zinc-blende ZnSe, indium substituting for zinc (In_Zn), 1E20 defects/cc, defect charge +1, free-carrier scattering off by r²SCAN + T-matrix and Boltzmann transport (remark: this method missed its lab check on dopants that give free carriers; the defect's scattering is probably a little low) => 200 K lattice thermal conductivity 23.8 W m-1 K-1, 400 K lattice thermal conductivity 11.6 W m-1 K-1, 600 K lattice thermal conductivity 7.38 W m-1 K-1
3C-SiC [F-43m], In on C's site, charge +1, 2 unpaired electrons, no free-carrier scattering, 1e20 defects/cm³ by r²SCAN + T-matrix and Boltzmann transport (remark: this method missed its lab check on dopants that give free carriers; the defect's scattering is probably a little low; leaves out scattering by the defect's spin or reorientation; may not be converged in the phonon mesh; rough, as its electronic state depends on the k-points) => 200 K lattice thermal conductivity 170 W m-1 K-1, 400 K lattice thermal conductivity 118 W m-1 K-1, 600 K lattice thermal conductivity 92.1 W m-1 K-1